Task: estimate the r2SCAN meta-GGA result for the (010) face of triclinic Mg23SnN16 [P1, #1] (remark: may be polar).
Answer: E_surf 1.23 J/m2

Q: What does r2SCAN meta-GGA give for orthorhombic NiHg3 [Fmmm, #69]?
A: The net spin moment is 0.00 μB/atom.

Task: estimate the HSE06 hybrid DFT result for hexagonal TlPa7O19 [P-6c2, #188].
Answer: computed direct band gap 3.04 eV

Task: estimate the r2SCAN meta-GGA result for Cu in dilute solid solution in orthorhombic V5B6 [Cmmm, #65].
Answer: solution energy of Cu relative to its pure element 1.97 eV, ΔH_sol(Cu) at saturation 1.97 eV and relaxation volume of the Cu solute 0.2 Å^3

Task: estimate the r2SCAN meta-GGA result for hexagonal VIr3 [P63/mmc, #194].
Answer: enthalpy of formation -0.56 eV per atom

Task: estimate the DFT (PBEsol) result for tetragonal Sc2ON [I41/amd, #141].
Answer: net spin moment 0.00 μB/atom

Q: What does the study of adsorption in BEEF-vdW (on RPBE's structures) give for the (110) face of orthorhombic IrCuGa2 [Cmme, #67] (slab: large)?
A: The σ_BEEF-vdW(ΔE_ads(O)) is 0.29 eV, the BEEF-vdW ensemble standard deviation of the CO adsorption energy is 0.19 eV and the BEEF-vdW ensemble spread of the difference between the O* and CO* binding energies is 0.40 eV.

Q: What does HSE06 hybrid DFT give for monoclinic SiOS [C2, #5]?
A: The computed direct band gap is 5.58 eV.

Task: estimate the r2SCAN meta-GGA result for triclinic CaGe38TcTe8Se32 [P1, #1].
Answer: volume per atom 25.9 Å³/atom

Q: What does r2SCAN meta-GGA give for the (010) face of orthorhombic Rb2MgH4 [Pnma, #62]?
A: The E_surf is 0.22 J/m2.

Q: What does the RPA on parting layers (on PBEsol's orbitals, with r²SCAN+rVV10's spacing and relaxation) give for 2H-MoS2?
A: The exfoliation energy in the random phase approximation is 21.7 meV Å⁻².

Task: estimate the r²SCAN+U result for rhombohedral NaNiVO4 [R-3, #148].
Answer: incompressibility 78 GPa

Q: What does r2SCAN meta-GGA give for rhombohedral Rb6K2Na3InAl4F24 [R-3m, #166]?
A: The ion-clamped dielectric constant (r²SCAN) is 2.14.

Task: estimate the r2SCAN meta-GGA result for monoclinic Pd5PtSnSi2 [Pm, #6].
Answer: rigidity modulus 50 GPa and Young modulus 138 GPa

Q: What does HSE06 hybrid DFT give for cubic SrVO3?
A: The net spin moment is 0.00 μB/atom.

Q: What does r2SCAN meta-GGA give for trigonal Gd2C [P-3m1, #164]?
A: The volume per atom is 23.5 Å³/atom.

Task: estimate the r²SCAN+rVV10 result for hexagonal Al2SbAs [P63mc, #186].
Answer: volume per atom 25.9 Å³/atom

Q: What does r²SCAN+U give for a neutral O vacancy in Co3Sb4O6F6 [R3]?
A: The total magnetic moment change ΔM upon vacancy formation is 0.00 μ_B.

Q: What does r²SCAN+rVV10 give for Sc2SbSe2 [R-3m]?
A: The net spin moment is 0.00 μB/atom.

Task: estimate the r²SCAN+rVV10 result for Ca7Bi2S10 [C2/m] (no spin).
Answer: enthalpy of formation -1.88 eV per atom

Q: What does r2SCAN meta-GGA give for monoclinic Sr4Ce4O11(O2) [Pm, #6]?
A: The incompressibility is 120 GPa.

Task: estimate the r²SCAN+rVV10 result for the (010) face of orthorhombic GdSc22CrTe12S24 [Pmm2, #25].
Answer: E_surf 0.56 J/m2

Task: estimate the r2SCAN meta-GGA result for the (112) face of tetragonal Th2PaP4 [I-42d, #122].
Answer: E_surf 1.24 J/m2

Task: estimate the HSE06 hybrid DFT result for rhombohedral Al3As5O12 [R3, #146].
Answer: volume per atom 12.2 Å³/atom